Simulation summary

With PET-OMat-S (machine-learned potential), we obtain for Ir substituting for Hf in Hf2Ge in I4/mcm (1 in 16) a substitutional energy of 1.18 eV.